Within optPBE-vdW, copper-site tellurium (TeCu) in stannite-type CZTSe (1/8 substitution) (remark: doubtful: it includes the strain energy of another functional's geometry) is found to have a substitution energy of 1.92 eV.

Nickel-site rhodium (RhNi) (14-fold site) in Ti3Ni4 [R-3] (1/16 substitution) was studied in DFT (PBEsol), where its substitution energy equals -0.88 eV.

Within DFT-LDA, Pb substituting for Ir in LaIr2B2N [I4/mmm] (1 in 10) (remark: doubtful: it includes the strain energy of another functional's geometry) is found to have a substitution energy of 4.25 eV.

Palladium-site lithium (LiPd) (14-fold site) in Mg2Pd5P2 [P4/mmm] (1/20 substitution) was studied in r2SCAN-L (remark: doubtful: it includes the strain energy of another functional's geometry), where its substitution energy equals 0.20 eV.

Tin-site aluminum (AlSn) in Ti2NbSn [Fm-3m] (1/8 substitution) was studied in r2SCAN meta-GGA, where its substitution energy equals 0.12 eV.

Within DFT-LDA, Te substituting for Sb (site 4 of 4) in In3AlSb4 [R3m] (1 in 16) (remark: doubtful: it includes the strain energy of another functional's geometry) is found to have a substitution energy of 0.06 eV.

Pt substituting for Au (14-fold site) in CaNi4Au8 [C2/m] (1 in 16) was studied in DFT (PBEsol), where its substitution energy equals 0.08 eV.

Cu substituting for Pt in Pt2Ni3 [I4/mmm] (1 in 10) was studied in HSE06 hybrid DFT (remark: doubtful: the cells may be in different spin or electronic states, so their differences needn't come from the stated change), where its substitution energy equals -0.66 eV.

Within r2SCAN meta-GGA, Sn substituting for Al in ScW2Al4 [I4/mmm] (1 in 16) is found to have a substitution energy of 1.11 eV.

Scandium-site lanthanum (LaSc) in scandium aluminate perovskite (1/8 substitution) was studied in DFT-LDA (remark: doubtful: it includes the strain energy of another functional's geometry), where its substitution energy equals 1.26 eV.

W substituting for Ti in TiNb2Ga4 [I4/mmm] (1 in 4) was studied in HSE06 hybrid DFT, where its substitution energy equals 2.71 eV.

Aluminum-site indium (InAl) in Mo3Al2C [P4132] (1/8 substitution) was studied in DFT (PBEsol), where its substitution energy equals 1.06 eV.

Oxygen-site phosphorus (PO) in Ba2HfNbO6 [I4/mmm] (1/18 substitution) was studied in SevenNet-0 (machine-learned potential), where its substitution energy equals 5.75 eV.

Nitrogen-site oxygen (ON) (next to 1 Al and 3 Ga) in ordered In0.125Ga0.625Al0.25N [P-4m2] (1/16 substitution) was studied in MACE-MPA-0 (machine-learned potential), where its substitution energy equals -2.22 eV.

Within DFT (PBEsol), sulfur-site vanadium in tavorite LiFeSO4F [P-1] (1/4 substitution) is found to have a substitution energy of -3.91 eV.

Within r2SCAN meta-GGA, Mg substituting for Ti in ZrTiSe4 [P2/m] (1 in 4) (remark: doubtful: it includes the strain energy of another functional's geometry) is found to have a substitution energy of 2.16 eV.

Aluminum-site mercury (HgAl) (site 3 of 3) in FeCo6Al5 [C2/m] (1/15 substitution) was studied in r2SCAN meta-GGA (remark: doubtful), where its substitution energy equals 3.17 eV.

Antimony-site bismuth (BiSb) in Ca5Sb3 [P63/mcm] (1/12 substitution) was studied in DFT (PBEsol), where its substitution energy equals 0.36 eV.

Within HSE06 hybrid DFT, germanium-site aluminum (AlGe) (site 1 of 3) in SrGe2O5 [P-1] (1/8 substitution) is found to have a substitution energy of -1.32 eV.

Within DFT (PBEsol), Ni substituting for Co (4-fold site) in Co2P [P-62m] (1 in 18) is found to have a substitution energy of -0.01 eV.

Antimony-site arsenic (AsSb) (site 3 of 3) in La2Ir3AgSb4 [C222] (1/12 substitution) was studied in r2SCAN+SOC (remark: doubtful: it includes the strain energy of another functional's geometry), where its substitution energy equals -0.13 eV.

Silver-site indium (InAg) (next to 7 Ag and 6 Cu) in Ag5Cu3 [Pmm2] (1/20 substitution) was studied in PET-OMat-S (machine-learned potential), where its substitution energy equals -0.27 eV.

Tungsten-site titanium (TiW) in NbWMo2 [F-43m] (1/8 substitution) was studied in DFT (PBEsol), where its substitution energy equals -0.27 eV.

Within vdW-DF-cx, manganese-site iron (FeMn) in Na2MnSnO4 [P2/m] (1/4 substitution) (remark: doubtful: it includes the strain energy of another functional's geometry) is found to have a substitution energy of 0.89 eV.